| formula | symmetry | case | functional | remark | result | expt. |
|---|---|---|---|---|---|---|
| WTi$_2$S$_6$ | P$\bar{6}$m2, no. 187 | - | r2SCAN+D3(BJ) | - | ρ 4.552 g/cm³; average nearest-neighbor distance 2.418 Å; lattice parameter a 3.267 Å; length of lattice vector c 18.63 Å; ⟨d⟩ from the Ti site to its 6 NNs 2.416 Å | - |
| Cs$_4$In$_4$Po$_3$Te | Cm, no. 8 | - | r2SCAN meta-GGA | - | ρ 5.380 g/cm³; average nearest-neighbor distance 3.299 Å; lattice parameter a 9.448 Å; unit-cell parameter b 11.30 Å; length of lattice vector c 10.37 Å; β (conventional cell) 103.2 degrees | - |
| Zr$_6$NiGe$_2$ | P$\bar{6}$2m, no. 189 | - | r2SCAN meta-GGA | - | ρ 7.037 g/cm³; average nearest-neighbor distance 2.766 Å; lattice parameter a 7.546 Å; length of lattice vector c 3.595 Å; ⟨d⟩ from the Ge site to its 9 NNs 2.896 Å | - |
| BaAuCu$_2$ | R$\bar{3}$m, no. 166 | - | r2SCAN meta-GGA | - | ρ 8.290 g/cm³; average nearest-neighbor distance 2.706 Å; lattice parameter a 4.437 Å; length of lattice vector c 16.26 Å; ⟨d⟩ from the Au site to its 6 NNs 2.586 Å | - |
| MgAl$_2$GeO$_6$ | R$\bar{3}$, no. 148 | - | HSE06 hybrid DFT | - | ρ 4.121 g/cm³; average nearest-neighbor distance 1.881 Å; lattice parameter a 4.850 Å; length of lattice vector c 14.65 Å; ⟨d⟩ from the Al site to its 3 NNs 1.849 Å | - |
| TiFePd$_2$ | I4/mmm, no. 139 | - | r2SCAN meta-GGA | doubtful | ρ 9.160 g/cm³; average nearest-neighbor distance 2.724 Å; lattice parameter a 3.867 Å; length of lattice vector c 7.675 Å; ⟨d⟩ from the Pd site to its 12 NNs 2.727 Å | - |
| Zn4Cu3 | I4/mmm | - | GGA-PBEsol | - | ρ 8.529 g/cm³; average nearest-neighbor distance 2.510 Å; lattice parameter a 2.992 Å; length of lattice vector c 19.66 Å; Zn-site bond distance averaged over the first neighbor shell 2.689 Å | - |
| Mo$_4$InAlC$_2$ | P$\bar{6}$m2, no. 187 | - | r2SCAN meta-GGA | - | ρ 8.194 g/cm³; average nearest-neighbor distance 2.306 Å; lattice parameter a 3.062 Å; length of lattice vector c 13.72 Å; ⟨d⟩ from the Mo site to its 3 NNs 2.119 Å | - |
| Hf$_6$NO | P$\bar{3}$, no. 147 | - | r2SCAN meta-GGA | - | ρ 13.25 g/cm³; average nearest-neighbor distance 2.231 Å; lattice parameter a 5.564 Å; length of lattice vector c 15.44 Å | - |
| ordered Sn$_{0.75}$Ge$_{0.25}$Te | Cmmm, no. 65 | - | GGA-PBEsol | - | ρ 6.600 g/cm³; average nearest-neighbor distance 3.053 Å | - |
| BaYPdNiO5 | P4mm | - | r2SCAN meta-GGA | - | ρ 6.752 g/cm³; average nearest-neighbor distance 2.095 Å; lattice parameter a 3.904 Å; length of lattice vector c 7.605 Å; ⟨d⟩ from the Pd site to its 5 NNs 2.044 Å | - |
| LiAuH$_2$S$_2$ | Pm, no. 6 | 9 GPa | GGA-PBEsol | - | ρ 6.108 g/cm³; average nearest-neighbor distance 1.737 Å; shortest Li–neighbor distance in the first coordination shell 2.496 Å; longest Li bond length in the first coordination shell 2.795 Å; volumetric change -21.62 % | - |
| Ba2GaNbO6 | Fm-3m | - | HSE06 hybrid DFT | - | ρ 6.808 g/cm³; average nearest-neighbor distance 2.165 Å; lattice parameter a 8.043 Å; ⟨d⟩ from the Ba site to its 12 NNs 2.844 Å | - |
| Nb4W5Ta | P4/mmm | - | r2SCAN meta-GGA | - | ρ 14.53 g/cm³; average nearest-neighbor distance 2.795 Å; lattice parameter a 3.228 Å; length of lattice vector c 16.14 Å; ⟨d⟩ from the Ta site to its 8 NNs 2.798 Å | - |
| Zr$_3$S | P6$_3$22, no. 182 | - | r2SCAN meta-GGA | - | ρ 5.822 g/cm³; average nearest-neighbor distance 2.473 Å; lattice parameter a 5.924 Å; length of lattice vector c 5.738 Å; ⟨d⟩ from the S site to its 6 NNs 2.473 Å | - |
| WRu$_2$Zn | P4/mmm, no. 123 | - | GGA-PBEsol | - | ρ 13.46 g/cm³; average nearest-neighbor distance 2.623 Å; lattice parameter a 3.053 Å; length of lattice vector c 5.973 Å; ⟨d⟩ from the Ru site to its 12 NNs 2.757 Å | - |
| C$_3$H$_{12}$AlN | R3m, no. 160 | - | rVV10 | - | ρ 0.946 g/cm³; average nearest-neighbor distance 1.241 Å; lattice parameter a 9.101 Å; length of lattice vector c 6.540 Å; ⟨d⟩ from the Al site to its 3 NNs 1.607 Å | - |
| Cd$_2$WMoN$_4$ | P$\bar{6}$m2, no. 187 | - | r2SCAN meta-GGA | - | ρ 10.21 g/cm³; average nearest-neighbor distance 2.200 Å; lattice parameter a 2.973 Å; length of lattice vector c 11.91 Å; ⟨d⟩ from the Cd site to its 6 NNs 2.434 Å | - |
| BaCr$_3$O$_4$ | Cmmm, no. 65 | - | r2SCAN meta-GGA | not the ground state | ρ 4.660 g/cm³; average nearest-neighbor distance 2.100 Å; lattice parameter a 5.726 Å; unit-cell parameter b 11.38 Å; length of lattice vector c 3.907 Å; ⟨d⟩ from the Cr site to its 4 NNs 2.001 Å | - |
| Au$_2$GeS$_3$ | Imm2, no. 44 | - | GGA-PBEsol | - | ρ 7.198 g/cm³; average nearest-neighbor distance 2.329 Å; lattice parameter a 4.044 Å; unit-cell parameter b 11.46 Å; length of lattice vector c 5.603 Å; ⟨d⟩ from the Au site to its 4 NNs 2.470 Å | - |
| Ba$_3$La$_6$CoRu$_2$ | P$\bar{3}$1m, no. 162 | - | r2SCAN meta-GGA | - | ρ 5.444 g/cm³; average nearest-neighbor distance 3.163 Å; lattice parameter a 7.306 Å; length of lattice vector c 9.941 Å; ⟨d⟩ from the Ru site to its 6 NNs 2.839 Å | - |
| GaCl$_2$ | Cm, no. 8 | - | r2SCAN+rVV10 | - | ρ 2.832 g/cm³; average nearest-neighbor distance 2.337 Å; lattice parameter a 7.768 Å; unit-cell parameter b 9.213 Å; length of lattice vector c 6.025 Å; β (conventional cell) 130.1 degrees | GaCl2 (orthorhombic, Pnna): density = 2.74 g/cm³ (298 K) |
| HgCdSeTe | P$\bar{4}$m2, no. 115 | - | r2SCAN meta-GGA | - | ρ 6.682 g/cm³; average nearest-neighbor distance 2.741 Å; lattice parameter a 4.521 Å; length of lattice vector c 12.63 Å; ⟨d⟩ from the Cd site to its 4 NNs 2.751 Å | - |
| Tl$_3$SeO$_3$F$_3$ | R3m, no. 160 | - | r2SCAN meta-GGA | - | ρ 7.565 g/cm³; average nearest-neighbor distance 2.113 Å; lattice parameter a 6.001 Å; ⟨d⟩ from the Se site to its 6 NNs 1.830 Å | - |
| IrHgSe4 | P2/m | - | GGA-PBEsol | - | ρ 8.952 g/cm³; average nearest-neighbor distance 2.494 Å; lattice parameter a 4.760 Å; unit-cell parameter b 3.797 Å; length of lattice vector c 7.308 Å; β (conventional cell) 95.47 degrees | - |
| Pb4CaO5 | I4/m | - | r2SCAN meta-GGA | - | ρ 8.503 g/cm³; average nearest-neighbor distance 2.207 Å; lattice parameter a 9.094 Å; length of lattice vector c 4.481 Å; ⟨d⟩ from the Pb site to its 6 NNs 2.776 Å | - |
| Y$_2$Mn$_3$CoGe$_4$ | P$\bar{4}$m2, no. 115 | - | r2SCAN meta-GGA | - | ρ 6.530 g/cm³; average nearest-neighbor distance 2.603 Å; lattice parameter a 4.036 Å; length of lattice vector c 10.80 Å; ⟨d⟩ from the Ge site to its 5 NNs 2.490 Å | - |
| AuCu$_2$GeTe$_4$ | Aem2, no. 39 | - | r2SCAN meta-GGA | - | ρ 6.866 g/cm³; average nearest-neighbor distance 2.580 Å; lattice parameter a 8.462 Å; unit-cell parameter b 8.473 Å; length of lattice vector c 12.24 Å | - |
| Zr$_6$CSb | R$\bar{3}$, no. 148 | - | r2SCAN meta-GGA | - | ρ 6.734 g/cm³; average nearest-neighbor distance 2.373 Å; lattice parameter a 8.715 Å; length of lattice vector c 7.661 Å; Zr-site bond distance averaged over the first neighbor shell 2.265 Å | - |
| NiAs-type MgS | P6$_3$/mmc, no. 194 | - | HSE06 hybrid DFT | - | ρ 2.658 g/cm³; average nearest-neighbor distance 2.602 Å; lattice parameter a 3.640 Å; length of lattice vector c 6.138 Å; closest interatomic contact involving magnesium 2.602 Å | MgS (cubic, Fm-3m): density = 2.68 g/cm³ (theoretical density) |
| La$_2$FeSn | Pnma, no. 62 | - | GGA-PBEsol | - | ρ 7.083 g/cm³; average nearest-neighbor distance 2.669 Å; lattice parameter a 8.633 Å; unit-cell parameter b 4.069 Å; length of lattice vector c 12.08 Å; ⟨d⟩ from the Fe site to its 9 NNs 2.806 Å | - |
| ZnHfO$_3$ | R3c, no. 161 | - | GGA-PBEsol | - | ρ 8.492 g/cm³; average nearest-neighbor distance 2.003 Å; lattice parameter a 5.264 Å; length of lattice vector c 14.27 Å; ⟨d⟩ from the Hf site to its 3 NNs 2.040 Å | - |